DFT results

At the r²SCAN level, rhombohedral Mg4InGa2 [#166] shows a L* (CIELAB colour) of 91, an a* value of -1, a CIELAB b* of 1 and a C* value in CIELAB color space of 2. According to HSE06, BiTeS [C2/m] has a calculated minimum direct energy gap of 0.90 eV and a calculated E_g^SOC of 0.00 eV. At the r²SCAN level, tetragonal Sr5AgGa2 [#140] (remark: metallic, and in good metals electrons carry most of the heat) shows a B/G of 2.38, a longitudinal sound velocity of 3.07 km/s, a transverse speed of sound of 1.59 km/s, a Debye velocity of 1.78 km/s, a θ_D of 161 K and a minimum lattice thermal conductivity of 0.32 W/m·K. According to r²SCAN, trigonal V10Ge6C [#162] has a shortest V–C distance of 2.07 Å, a V–V nearest-neighbor distance of 2.45 Å and a shortest V–Ge distance of 2.51 Å. According to r²SCAN, orthorhombic Ca3Ir2Zn3 [#63] has an E_f of -0.42 eV per atom. At the r2SCAN+rVV10 shifted to the HSE06 gap level, orthorhombic K2Ag2ZrS4 [#21] shows a refractive index at 589 nm for light polarized along a of 2.34, a refractive index along the b axis at 589 nm of 2.30 and a n_c(589 nm) of 2.34. According to r²SCAN, hexagonal BaNi9P5 [#194] has an electronic DOS at the Fermi energy of 0.55 per eV per atom. According to r2SCAN+U, orthorhombic BaLa2TiO5 [#71] has an elastic stiffness constant C11 of 227 GPa, an elastic stiffness constant C12 of 57.7 GPa, an elastic stiffness constant C13 of 90.3 GPa, an elastic stiffness constant C22 of 200 GPa, an elastic stiffness constant C23 of 92.8 GPa and an elastic stiffness constant C33 of 258 GPa. According to r²SCAN, orthorhombic Cs2(O2)(OH) [#69] has an E_f of -1.15 eV per atom. According to HSE06, LuInF6 [Fm-3m] has a calculated minimum direct energy gap of 8.13 eV, a calculated E_g^SOC of 7.80 eV and a calculated E_g^dir (with SOC) of 8.01 eV. At the r²SCAN level, YNi2Al3 [Cmcm] shows a Drude plasma energy ħΩ_p of 3.75 eV, a root mean square (RMS) electron velocity on the Fermi surface of 4.51 ×10⁵ m/s, an electrical resistivity times electron MFP of 16.9 ×10⁻¹⁶ Ω m², a lowest free-carrier plasma energy of 3.17 eV, a maximum plasma frequency of 4.08 eV and a figure of merit ρλ along the optimal transport axis of 14.5 ×10⁻¹⁶ Ω m². According to r²SCAN, tetragonal Sc3TiRh4 [#123] has a modulus of elasticity in shear of 43.7 GPa, a Young's modulus (Y) of 120 GPa, a Poisson ratio (ν) of 0.37, a crystal density of 7.65 g/cm3, a modulus of hydrostatic compression of 155 GPa and a universal elastic anisotropy (A_U) of 1.2. According to r²SCAN, cubic TiCoNiGe [#216] has an absorption cross section per unit volume of a small sphere in water from 400 to 700 nm of 9.1 μm²/μm³ and an absorption cross section per unit volume of a small sphere in water from 700 to 1350 nm of 5.8 μm²/μm³. At the r²SCAN level, Co3Si [P63/mmc] shows a Weiss constant θ of 958 K. At the r2SCAN+rVV10 level, MgCd3Te4 [Amm2] shows an average electron effective mass of 0.13 m0. At the r²SCAN level, rhombohedral YTi2Co9 [#166] shows an electronic DOS at the Fermi energy of 1.05 per eV per atom.